Relaxed structures from a DFT study of a Si vacancy near the interface of SiO2 on the polar faces of 4H-SiC (model 4)

They can include metastable forms and reference structures, such as a clean host or a free molecule. Learned potentials proposed many of the starting structures, and made any amorphous part.

A periodic cell (C92H8O62Si117, charge -1, net moment 3 μB), relaxed in HSE06:
279
Lattice="11.0972 0 0 -0.4268 11.089 0 -0.2095 -0.4619 25.8273" pbc="T T T"
C 10.214 9.212 0.567
C 1.644 0.392 0.729
C 9.734 1.123 0.731
C 6.709 1.918 0.702
C 0.761 3.331 0.725
C 8.882 4.123 0.662
C 7.175 9.96 0.682
C 3.769 2.572 0.849
C 5.921 4.713 0.826
C 2.947 5.53 0.794
C -0.044 6.281 0.775
C 8.046 7.03 0.811
C 5.07 7.735 0.845
C 2.185 8.561 0.773
C 4.18 10.663 0.76
Si 6.318 0.149 1.272
Si 8.448 2.372 1.318
Si 1.681 6.787 1.325
Si 9.77 7.52 1.332
Si 0.806 9.744 1.332
Si 8.918 10.458 1.274
Si 3.349 0.839 1.401
Si 0.347 1.608 1.362
Si 2.479 3.816 1.38
Si 10.594 4.571 1.362
Si 7.625 5.304 1.399
Si 4.644 6.004 1.387
Si 6.77 8.239 1.404
Si 5.443 3.055 1.541
Si 3.84 8.969 1.539
C 6.354 0.127 3.195
C 0.361 1.601 3.237
C 8.47 2.35 3.225
C 10.604 4.559 3.25
C 1.664 6.788 3.224
C 9.767 7.525 3.233
C 0.796 9.724 3.225
C 8.913 10.459 3.192
C 3.356 0.844 3.279
C 2.491 3.811 3.272
C 7.626 5.293 3.281
C 4.658 6.016 3.281
C 6.777 8.256 3.282
C 5.478 3.058 3.369
C 3.811 8.984 3.363
Si 1.649 0.355 3.889
Si 9.753 1.103 3.855
Si 6.779 1.828 3.903
Si 3.758 2.567 3.93
Si 0.784 3.321 3.886
Si 8.906 4.06 3.889
Si 5.926 4.796 3.929
Si 2.931 5.544 3.883
Si -0.047 6.293 3.865
Si 8.064 7.025 3.889
Si 5.085 7.744 3.933
Si 2.08 8.508 3.908
Si 10.189 9.241 3.866
Si 7.202 9.987 3.864
Si 4.222 10.722 3.919
C 1.536 0.468 5.716
C 2.038 8.356 5.731
C 4.376 10.763 5.742
C 9.739 1.102 5.752
C 6.782 1.846 5.787
C 3.779 2.578 5.796
C 0.787 3.332 5.767
C 8.908 4.055 5.773
C 5.931 4.797 5.799
C 2.94 5.535 5.765
C -0.067 6.282 5.753
C 8.058 7.017 5.774
C 5.082 7.748 5.8
C 10.182 9.241 5.753
C 7.211 9.977 5.76
Si 8.048 0.608 6.409
Si 5.062 1.347 6.426
Si 2.075 2.084 6.404
Si 10.187 2.819 6.399
Si 7.211 3.562 6.416
Si 4.213 4.302 6.397
Si 1.222 5.055 6.379
Si 9.336 5.779 6.39
Si 6.351 6.522 6.416
Si 3.364 7.278 6.404
Si 0.368 8.019 6.396
Si 8.484 8.748 6.389
Si 5.493 9.481 6.419
Si 10.613 10.96 6.391
C -0.064 -0.116 8.282
C 8.054 0.609 8.309
C 5.08 1.351 8.316
C 2.074 2.11 8.286
C 10.186 2.82 8.306
C 7.213 3.563 8.314
C 4.221 4.299 8.277
C 1.225 5.048 8.266
C 9.332 5.778 8.283
C 6.341 6.52 8.3
C 3.366 7.257 8.286
C 0.361 8.007 8.287
C 8.478 8.746 8.284
C 5.509 9.482 8.315
C 2.516 10.23 8.427
Si 1.661 0.378 8.867
Si 9.755 1.094 8.937
Si 6.78 1.841 8.942
Si 3.788 2.578 8.896
Si 0.796 3.335 8.913
Si 8.921 4.059 8.934
Si 5.919 4.79 8.911
Si 2.938 5.527 8.878
Si -0.054 6.273 8.883
Si 8.046 7.015 8.891
Si 5.062 7.763 8.92
Si 2.087 8.503 8.868
Si 10.185 9.253 8.893
Si 7.211 9.977 8.936
Si 4.218 10.709 8.922
C 2.941 5.51 10.748
C 1.659 0.399 10.761
C 9.749 1.093 10.849
C 6.785 1.844 10.843
C 3.795 2.575 10.768
C 0.793 3.343 10.815
C 8.926 4.064 10.842
C 5.913 4.784 10.797
C -0.049 6.268 10.758
C 8.04 7.013 10.762
C 5.061 7.763 10.817
C 2.084 8.487 10.77
C 10.188 9.258 10.774
C 7.215 9.981 10.844
C 4.226 10.706 10.852
Si 1.671 6.748 11.345
Si 9.766 7.514 11.32
Si 0.819 9.757 11.343
Si 3.369 0.876 11.422
Si 0.37 1.607 11.406
Si 5.472 3.057 11.44
Si 2.527 3.785 11.409
Si 7.615 5.288 11.41
Si 4.627 6.026 11.389
Si 6.778 8.253 11.426
Si 6.357 0.119 11.48
Si 8.488 2.345 11.488
Si 10.631 4.584 11.49
Si 3.761 8.977 11.471
Si 8.919 10.446 11.514
C 9.758 7.511 13.137
C 1.707 6.691 13.189
C 0.856 9.805 13.19
C 3.409 1.038 13.346
C 0.354 1.614 13.267
C 2.645 3.66 13.313
C 7.576 5.275 13.295
C 4.607 6.028 13.262
C 6.785 8.244 13.32
C 6.357 0.122 13.384
C 8.47 2.36 13.414
C 5.311 3.009 13.359
C 10.66 4.611 13.498
C 3.738 8.975 13.453
C 8.928 10.412 13.546
C 3.783 2.574 13.772
Si 8.108 7.016 13.81
Si 1.676 0.423 13.855
Si 5.821 4.773 13.882
Si 2.94 5.456 13.862
Si 0.011 6.481 13.922
Si 5.092 7.708 13.918
Si 1.908 8.426 13.909
Si 10.361 9.106 13.925
Si 9.786 1.107 13.994
Si 6.735 1.862 14.001
Si 0.869 3.285 13.953
Si 8.875 4.116 14.012
Si 4.192 10.756 13.96
Si 7.141 9.937 14.059
H 3.764 2.587 14.864
C 0.391 8.016 15.133
O 8.441 6.981 15.424
O 1.502 0.447 15.506
O 5.66 4.896 15.513
O 2.818 5.427 15.498
O 5.365 7.5 15.537
O 10.06 1.209 15.629
O 6.922 1.923 15.636
O 0.889 3.019 15.6
O 8.619 4.356 15.64
O 4.242 10.669 15.607
O 6.755 9.856 15.689
Si 0.474 1.537 16.158
H 0.397 8.076 16.214
Si 8.459 5.75 16.476
Si 5.609 6.202 16.487
Si 5.437 10.207 16.603
Si 2.898 5.492 17.102
Si 6.713 1.841 17.228
O 7.043 6.023 17.278
O 9.778 5.753 17.4
O 1.445 6.094 17.524
O 4.306 6.259 17.456
O 6.238 0.351 17.567
O 5.512 2.855 17.575
O 0.569 1.456 17.749
O 4.849 9.201 17.758
O 3.195 4.111 17.895
O 7.997 2.016 18.215
Si -0.022 6.215 18.222
Si 4.466 3.434 18.648
O -0.342 7.771 18.56
O 10.5 10.386 19.129
Si 0.238 0.878 19.213
Si 4.57 9.623 19.31
O 3.932 -0.258 19.479
O 3.747 2.292 19.486
O 0.046 5.255 19.545
Si -0.023 8.956 19.61
O 5.397 4.313 19.666
O 10.106 1.767 19.797
Si 8.486 1.959 19.773
O 1.576 9.012 19.758
O 5.951 9.985 20.01
O 1.583 0.949 20.113
Si 3.201 0.982 20.2
O 2.246 6.474 20.231
O 4.016 8.368 20.18
O 7.915 3.367 20.38
Si 2.52 8.025 20.621
O 7.942 0.753 20.725
Si 6.44 3.893 20.848
Si 1.077 5.468 20.756
O 8.245 9.278 20.95
O 10.562 8.497 21.074
Si 7.052 10.339 21.094
O 1.79 4.166 21.404
O 5.798 2.613 21.587
O 8.577 6.759 21.741
O 3.641 1.107 21.765
Si 9.153 8.269 21.809
O 6.556 5.149 21.855
O 0.384 6.194 22.023
O 2.139 8.212 22.198
Si 4.571 2.186 22.524
O 6.536 10.065 22.609
Si 7.488 6.108 22.755
O 3.784 3.539 22.931
Si 2.428 4.376 22.899
Si 1.378 7.032 23.025
O 2.59 5.954 23.297
O 6.627 7.378 23.371
O 9.198 8.578 23.409
Si 6.235 8.942 23.748
O 5.201 1.579 23.89
O 8.225 5.173 23.894
O 4.632 9.034 23.968
O 0.98 1.428 24.132
O 7.65 2.557 24.07
O 10.117 3.264 24.112
O 1.471 3.911 24.082
O -0.015 10.063 24.092
O 2.966 -0.345 24.166
O 0.327 7.474 24.17
Si 10.377 8.687 24.532
Si 8.648 3.737 24.602
Si 1.472 0.007 24.709
Si 0.467 2.846 24.713
Si 6.269 2.29 24.886
Si 3.461 9.625 24.905
O 7.03 9.441 25.066
O 5.747 3.845 25.249
O 2.446 8.334 25.226
H 9.528 0.672 25.46
H 2.777 5.072 25.532
H -0.26 5.805 25.509
H 7.797 6.562 25.549
H 3.628 2.122 25.585
H 4.801 7.28 25.581

A periodic cell (C92H8O62Si117, charge -1, net moment 1 μB), relaxed in HSE06:
279
Lattice="11.0972 0 0 -0.4268 11.089 0 -0.2095 -0.4619 25.8273" pbc="T T T"
C 10.212 9.213 0.565
C 1.642 0.393 0.729
C 9.73 1.123 0.727
C 6.705 1.918 0.701
C 0.758 3.334 0.722
C 8.88 4.123 0.661
C 7.173 9.96 0.681
C 3.766 2.572 0.849
C 5.919 4.713 0.825
C 2.945 5.531 0.793
C -0.045 6.282 0.774
C 8.044 7.03 0.81
C 5.068 7.735 0.844
C 2.184 8.561 0.772
C 4.178 10.663 0.758
Si 6.315 0.148 1.274
Si 8.445 2.373 1.316
Si 1.68 6.788 1.325
Si 9.768 7.521 1.331
Si 0.805 9.743 1.329
Si 8.915 10.458 1.272
Si 3.348 0.839 1.4
Si 0.342 1.611 1.354
Si 2.477 3.816 1.378
Si 10.591 4.573 1.36
Si 7.623 5.304 1.397
Si 4.643 6.004 1.386
Si 6.768 8.239 1.403
Si 5.441 3.055 1.54
Si 3.839 8.969 1.538
C 6.35 0.126 3.197
C 0.353 1.607 3.229
C 8.465 2.351 3.223
C 10.6 4.561 3.247
C 1.663 6.789 3.224
C 9.765 7.526 3.232
C 0.795 9.724 3.224
C 8.911 10.46 3.19
C 3.354 0.843 3.279
C 2.489 3.811 3.27
C 7.624 5.294 3.28
C 4.656 6.016 3.28
C 6.776 8.256 3.28
C 5.475 3.058 3.368
C 3.811 8.983 3.362
Si 1.64 0.362 3.861
Si 9.746 1.105 3.851
Si 6.775 1.827 3.903
Si 3.756 2.567 3.929
Si 0.78 3.326 3.882
Si 8.903 4.061 3.888
Si 5.924 4.796 3.928
Si 2.93 5.544 3.883
Si -0.049 6.296 3.864
Si 8.062 7.026 3.888
Si 5.084 7.743 3.933
Si 2.082 8.508 3.912
Si 10.187 9.242 3.865
Si 7.199 9.987 3.865
Si 4.219 10.717 3.93
C 1.483 0.517 5.686
C 9.73 1.107 5.748
C 2.043 8.364 5.735
C 6.778 1.845 5.787
C 3.777 2.575 5.795
C 0.781 3.338 5.763
C 8.905 4.056 5.771
C 5.93 4.797 5.797
C 2.94 5.534 5.764
C -0.067 6.285 5.752
C 8.058 7.016 5.772
C 5.083 7.747 5.798
C 10.183 9.24 5.752
C 7.212 9.975 5.759
C 4.359 10.753 5.752
Si 8.041 0.607 6.408
Si 5.058 1.335 6.428
Si 2.073 2.108 6.407
Si 10.181 2.822 6.399
Si 7.208 3.56 6.415
Si 4.213 4.301 6.397
Si 1.222 5.061 6.378
Si 9.336 5.78 6.39
Si 6.35 6.522 6.416
Si 3.363 7.28 6.403
Si 0.373 8.021 6.398
Si 8.482 8.747 6.389
Si 5.488 9.483 6.418
Si 10.587 10.959 6.394
C -0.062 -0.118 8.28
C 8.055 0.608 8.308
C 5.081 1.348 8.316
C 2.075 2.108 8.284
C 10.186 2.819 8.305
C 7.213 3.561 8.313
C 4.221 4.297 8.276
C 1.225 5.046 8.264
C 9.332 5.777 8.282
C 6.342 6.519 8.299
C 3.367 7.255 8.285
C 0.363 8.006 8.287
C 8.479 8.745 8.284
C 5.511 9.48 8.314
C 2.521 10.226 8.405
Si 1.669 0.37 8.861
Si 9.756 1.092 8.936
Si 6.78 1.839 8.941
Si 3.791 2.576 8.895
Si 0.796 3.333 8.913
Si 8.921 4.058 8.933
Si 5.92 4.789 8.909
Si 2.94 5.527 8.877
Si -0.053 6.272 8.882
Si 8.047 7.014 8.89
Si 5.063 7.762 8.918
Si 2.092 8.508 8.864
Si 10.186 9.25 8.893
Si 7.21 9.975 8.936
Si 4.212 10.703 8.916
C 2.942 5.507 10.747
C 1.661 0.397 10.756
C 9.75 1.091 10.847
C 6.786 1.842 10.842
C 3.795 2.573 10.766
C 0.794 3.341 10.813
C 8.927 4.062 10.84
C 5.914 4.782 10.795
C -0.048 6.266 10.757
C 8.041 7.012 10.761
C 5.061 7.761 10.816
C 2.085 8.484 10.768
C 10.189 9.256 10.773
C 7.216 9.979 10.842
C 4.228 10.704 10.851
Si 1.672 6.747 11.344
Si 9.767 7.512 11.319
Si 0.821 9.755 11.341
Si 3.371 0.873 11.42
Si 0.372 1.604 11.403
Si 5.473 3.055 11.439
Si 2.528 3.783 11.407
Si 7.616 5.286 11.409
Si 4.628 6.024 11.388
Si 6.779 8.251 11.425
Si 6.358 0.117 11.479
Si 8.488 2.343 11.486
Si 10.632 4.582 11.489
Si 3.762 8.976 11.469
Si 8.92 10.444 11.513
C 9.759 7.509 13.136
C 1.708 6.689 13.188
C 0.857 9.804 13.188
C 3.41 1.036 13.344
C 0.355 1.612 13.265
C 2.646 3.658 13.311
C 7.577 5.273 13.293
C 4.608 6.027 13.261
C 6.785 8.243 13.318
C 6.358 0.121 13.383
C 8.471 2.358 13.412
C 5.312 3.007 13.358
C 10.661 4.609 13.496
C 3.739 8.973 13.451
C 8.929 10.41 13.544
C 3.783 2.572 13.77
Si 8.108 7.014 13.808
Si 1.677 0.421 13.853
Si 5.822 4.771 13.88
Si 2.941 5.455 13.861
Si 0.012 6.48 13.92
Si 5.092 7.707 13.916
Si 1.909 8.424 13.907
Si 10.362 9.104 13.923
Si 9.787 1.105 13.992
Si 6.736 1.86 14
Si 0.87 3.283 13.951
Si 8.876 4.114 14.011
Si 4.193 10.754 13.958
Si 7.142 9.935 14.058
H 3.765 2.586 14.862
C 0.392 8.014 15.132
O 8.441 6.98 15.422
O 1.503 0.445 15.505
O 5.661 4.894 15.511
O 2.818 5.426 15.497
O 5.366 7.498 15.535
O 10.061 1.207 15.627
O 6.923 1.922 15.634
O 0.89 3.017 15.597
O 8.62 4.354 15.638
O 4.243 10.668 15.605
O 6.755 9.854 15.688
Si 0.475 1.535 16.155
H 0.398 8.075 16.212
Si 8.46 5.749 16.474
Si 5.61 6.2 16.485
Si 5.437 10.206 16.602
Si 2.899 5.491 17.1
Si 6.713 1.84 17.226
O 7.044 6.021 17.276
O 9.779 5.752 17.398
O 1.446 6.095 17.523
O 4.307 6.257 17.455
O 6.24 0.349 17.566
O 5.511 2.853 17.574
O 0.569 1.455 17.747
O 4.848 9.201 17.756
O 3.194 4.111 17.894
O 7.996 2.017 18.214
Si -0.021 6.215 18.22
Si 4.465 3.434 18.646
O -0.342 7.771 18.558
O 10.499 10.386 19.127
Si 0.237 0.878 19.211
Si 4.569 9.624 19.308
O 3.931 -0.258 19.477
O 3.746 2.292 19.485
O 0.046 5.256 19.543
Si -0.024 8.957 19.607
O 5.397 4.312 19.665
O 10.105 1.768 19.795
Si 8.486 1.959 19.771
O 1.574 9.013 19.757
O 5.949 9.986 20.009
O 1.582 0.949 20.112
Si 3.2 0.982 20.198
O 2.245 6.476 20.23
O 4.015 8.37 20.179
O 7.914 3.367 20.38
Si 2.519 8.027 20.62
O 7.942 0.754 20.724
Si 6.439 3.893 20.846
Si 1.076 5.468 20.754
O 8.243 9.278 20.948
O 10.56 8.496 21.072
Si 7.051 10.34 21.093
O 1.79 4.167 21.401
O 5.797 2.613 21.586
O 8.576 6.759 21.74
O 3.639 1.107 21.763
Si 9.151 8.269 21.807
O 6.554 5.149 21.853
O 0.383 6.194 22.022
O 2.137 8.213 22.197
Si 4.569 2.186 22.522
O 6.535 10.066 22.608
Si 7.485 6.108 22.753
O 3.783 3.54 22.93
Si 2.427 4.378 22.897
Si 1.376 7.032 23.024
O 2.59 5.956 23.296
O 6.625 7.379 23.369
O 9.197 8.579 23.407
Si 6.234 8.943 23.747
O 5.199 1.579 23.889
O 8.222 5.173 23.892
O 4.63 9.035 23.966
O 0.979 1.429 24.131
O 7.647 2.557 24.069
O 10.115 3.264 24.109
O 1.469 3.913 24.079
O -0.017 10.064 24.091
O 2.965 -0.345 24.165
O 0.325 7.475 24.168
Si 10.375 8.688 24.53
Si 8.645 3.737 24.6
Si 1.47 0.007 24.707
Si 0.465 2.848 24.709
Si 6.266 2.29 24.885
Si 3.459 9.625 24.904
O 7.028 9.442 25.066
O 5.745 3.845 25.248
O 2.445 8.334 25.225
H 9.519 0.672 25.456
H 2.774 5.074 25.531
H -0.261 5.808 25.508
H 7.795 6.562 25.548
H 3.625 2.12 25.584
H 4.799 7.28 25.58

A periodic cell (C92H8O62Si117, charge -2, net moment 2 μB), relaxed in HSE06:
279
Lattice="11.0972 0 0 -0.4268 11.089 0 -0.2095 -0.4619 25.8273" pbc="T T T"
C 10.214 9.21 0.572
C 1.646 0.388 0.737
C 9.734 1.12 0.732
C 6.708 1.916 0.704
C 0.761 3.329 0.726
C 8.881 4.121 0.664
C 7.174 9.958 0.687
C 5.919 4.712 0.83
C 2.947 5.527 0.794
C -0.045 6.279 0.776
C 8.043 7.029 0.815
C 2.186 8.556 0.781
C 4.18 10.659 0.767
C 3.769 2.568 0.853
C 5.065 7.737 0.855
Si 6.317 0.144 1.289
Si 8.448 2.368 1.325
Si 1.681 6.783 1.338
Si 9.769 7.516 1.34
Si 0.81 9.737 1.348
Si 8.916 10.456 1.282
Si 3.353 0.835 1.418
Si 0.347 1.605 1.367
Si 2.481 3.814 1.387
Si 10.594 4.571 1.368
Si 7.623 5.303 1.405
Si 4.642 6.005 1.397
Si 6.766 8.238 1.415
Si 5.443 3.053 1.549
Si 3.835 8.97 1.566
C 6.351 0.125 3.197
C 0.36 1.599 3.238
C 8.47 2.348 3.226
C 1.662 6.786 3.224
C 9.765 7.522 3.236
C 0.795 9.718 3.233
C 8.912 10.457 3.195
C 3.358 0.842 3.288
C 2.492 3.809 3.274
C 10.602 4.555 3.25
C 7.625 5.291 3.284
C 4.656 6.015 3.286
C 6.775 8.255 3.287
C 5.478 3.057 3.373
C 3.804 8.987 3.382
Si 1.652 0.348 3.885
Si 9.752 1.1 3.857
Si 6.778 1.822 3.911
Si 3.758 2.563 3.937
Si 0.784 3.319 3.888
Si 8.906 4.058 3.893
Si 5.923 4.797 3.934
Si 2.926 5.545 3.891
Si -0.045 6.292 3.872
Si 8.062 7.026 3.894
Si 5.076 7.75 3.946
Si 10.19 9.239 3.873
Si 7.197 9.989 3.873
Si 2.075 8.502 3.972
Si 4.22 10.722 3.987
C 1.512 0.489 5.708
C 9.739 1.1 5.753
C 6.793 1.862 5.792
C 3.787 2.576 5.8
C 0.788 3.329 5.768
C 8.908 4.053 5.775
C 5.93 4.801 5.802
C 2.942 5.529 5.77
C -0.083 6.269 5.757
C 8.052 7.015 5.777
C 5.071 7.758 5.805
C 2.026 8.395 5.766
C 10.182 9.23 5.755
C 7.217 9.972 5.764
C 4.334 10.77 5.777
Si 8.043 0.607 6.401
Si 5.071 1.315 6.407
Si 2.085 2.09 6.401
Si 10.187 2.817 6.395
Si 7.212 3.564 6.412
Si 4.211 4.301 6.392
Si 1.221 5.059 6.372
Si 9.333 5.777 6.386
Si 6.337 6.533 6.412
Si 3.322 7.306 6.383
Si 0.397 8.01 6.377
Si 8.483 8.748 6.384
Si 5.464 9.52 6.397
Si 10.606 10.947 6.388
C -0.065 -0.119 8.282
C 8.055 0.61 8.308
C 5.086 1.355 8.314
C 2.076 2.11 8.286
C 10.187 2.819 8.306
C 7.213 3.565 8.315
C 4.221 4.299 8.277
C 1.223 5.047 8.265
C 9.328 5.776 8.284
C 6.338 6.522 8.3
C 3.363 7.256 8.283
C 0.356 8 8.284
C 8.477 8.745 8.285
C 5.51 9.485 8.312
C 2.514 10.233 8.465
Si 1.655 0.384 8.867
Si 9.754 1.092 8.93
Si 6.779 1.842 8.934
Si 3.795 2.576 8.886
Si 0.797 3.336 8.906
Si 8.92 4.059 8.928
Si 5.918 4.792 8.903
Si 2.939 5.53 8.868
Si -0.056 6.273 8.875
Si 8.043 7.015 8.884
Si 5.056 7.767 8.904
Si 2.081 8.495 8.85
Si 10.186 9.245 8.884
Si 7.207 9.976 8.926
Si 4.226 10.715 8.907
C 2.94 5.509 10.745
C 1.657 0.4 10.764
C 9.749 1.092 10.849
C 6.786 1.844 10.844
C 3.795 2.575 10.766
C 0.793 3.342 10.814
C 8.926 4.063 10.842
C 5.913 4.784 10.796
C -0.051 6.266 10.758
C 8.039 7.013 10.761
C 5.059 7.763 10.813
C 2.082 8.486 10.767
C 10.188 9.257 10.772
C 7.215 9.981 10.842
C 4.227 10.707 10.852
Si 1.67 6.748 11.338
Si 9.766 7.513 11.314
Si 0.818 9.755 11.337
Si 3.37 0.876 11.416
Si 0.369 1.608 11.404
Si 5.472 3.056 11.434
Si 2.527 3.785 11.402
Si 7.615 5.288 11.405
Si 4.626 6.027 11.381
Si 6.776 8.253 11.418
Si 6.357 0.119 11.474
Si 8.487 2.345 11.483
Si 10.631 4.584 11.484
Si 3.76 8.978 11.459
Si 8.919 10.445 11.506
C 9.758 7.51 13.135
C 1.706 6.691 13.187
C 0.855 9.805 13.188
C 3.409 1.038 13.344
C 0.353 1.614 13.268
C 2.645 3.66 13.31
C 7.576 5.275 13.294
C 4.607 6.029 13.259
C 6.784 8.244 13.317
C 6.357 0.122 13.384
C 8.47 2.36 13.414
C 5.311 3.009 13.358
C 10.66 4.611 13.498
C 3.737 8.975 13.45
C 8.927 10.411 13.546
Si 1.676 0.422 13.85
C 3.782 2.574 13.771
Si 8.107 7.016 13.803
Si 0.868 3.285 13.949
Si 5.82 4.773 13.875
Si 2.939 5.457 13.855
Si 0.01 6.481 13.917
Si 5.09 7.709 13.911
Si 1.908 8.425 13.904
Si 10.36 9.105 13.92
Si 9.785 1.106 13.991
Si 6.735 1.862 13.996
Si 8.875 4.116 14.008
Si 4.191 10.755 13.953
Si 7.141 9.937 14.054
H 3.764 2.588 14.862
C 0.391 8.015 15.131
O 8.438 6.983 15.421
O 1.503 0.447 15.505
O 5.66 4.896 15.51
O 2.819 5.427 15.495
O 5.363 7.501 15.534
O 10.059 1.209 15.629
O 6.921 1.923 15.635
O 0.89 3.019 15.599
O 8.621 4.357 15.64
O 4.24 10.669 15.604
O 6.754 9.857 15.689
Si 0.474 1.537 16.151
H 0.397 8.076 16.211
Si 8.458 5.752 16.47
Si 5.609 6.203 16.48
Si 5.435 10.207 16.597
Si 2.9 5.492 17.096
Si 6.712 1.838 17.224
O 7.043 6.024 17.275
O 9.776 5.757 17.401
O 1.446 6.093 17.523
O 4.307 6.258 17.454
O 6.233 0.35 17.566
O 5.515 2.856 17.577
O 0.567 1.456 17.745
O 4.846 9.203 17.756
O 3.196 4.113 17.894
O 7.996 2.009 18.214
Si -0.021 6.216 18.22
Si 4.467 3.437 18.647
O -0.338 7.772 18.56
O 10.502 10.386 19.127
Si 0.239 0.879 19.208
Si 4.572 9.625 19.308
O 3.935 -0.256 19.481
O 3.746 2.293 19.482
O 0.048 5.258 19.544
Si -0.023 8.957 19.612
O 5.397 4.314 19.667
O 10.104 1.764 19.795
Si 8.484 1.954 19.772
O 1.576 9.015 19.76
O 5.955 9.982 20.007
O 1.584 0.95 20.109
Si 3.202 0.985 20.201
O 2.247 6.478 20.226
O 4.015 8.371 20.179
O 7.913 3.363 20.377
Si 2.52 8.028 20.623
O 7.94 0.75 20.726
Si 6.44 3.893 20.849
Si 1.079 5.472 20.755
O 8.247 9.278 20.953
O 10.561 8.499 21.074
Si 7.05 10.335 21.099
O 1.792 4.17 21.399
O 5.794 2.613 21.584
O 8.58 6.761 21.745
O 3.64 1.112 21.764
Si 9.154 8.271 21.818
O 6.562 5.15 21.851
O 0.388 6.2 22.02
O 2.14 8.213 22.198
Si 4.571 2.188 22.529
O 6.53 10.059 22.609
Si 7.491 6.107 22.76
O 3.783 3.543 22.927
Si 2.424 4.376 22.901
Si 1.378 7.035 23.033
O 2.59 5.954 23.294
O 6.626 7.376 23.366
O 9.2 8.583 23.413
Si 6.229 8.938 23.757
O 5.203 1.582 23.89
O 8.229 5.168 23.89
O 4.626 9.031 23.969
O 0.988 1.426 24.135
O 7.645 2.559 24.068
O 10.115 3.253 24.111
O 1.46 3.909 24.072
O -0.012 10.063 24.095
O 2.968 -0.352 24.169
O 0.32 7.474 24.166
Si 10.377 8.691 24.546
Si 8.648 3.731 24.61
Si 1.476 0.003 24.721
Si 0.465 2.84 24.719
Si 6.268 2.29 24.896
Si 3.459 9.62 24.921
O 7.027 9.434 25.068
O 2.441 8.33 25.229
O 5.747 3.846 25.25
H 9.526 0.668 25.461
H 2.781 5.07 25.534
H -0.264 5.803 25.51
H 3.627 2.114 25.589
H 7.794 6.563 25.553
H 4.79 7.285 25.591
